Crystal & Symmetry & Method & ρ$_{calc}$ [g cm⁻³] & Average nearest-neighbor distance [Å] & Average distance between Ca and its 2 nearest neighbours [Å] & Average distance between Sr and its 2 nearest neighbours [Å] \\
\hline
Sr$_2$CaGeO & P4/mmm & DFT (r2SCAN) & 4.189 & 2.654 & 2.395 & 2.508 \\